clean ZrN(100) surface after uptake of 9.5 H atoms/nm², surface area of 0.84 nm² per cell / r²SCAN+rVV10 / mean Bader charge before the modification (surface Zr bonded to 2 H of the added atoms) 1.99 e / mean Bader charge after the modification (surface Zr bonded to 2 H of the added atoms) 2.24 e / mean length of the intact back bonds to N before the modification (surface Zr bonded to 2 H of the added atoms) 2.268 Å / mean length of the intact back bonds to N after the modification (surface Zr bonded to 2 H of the added atoms) 2.321 Å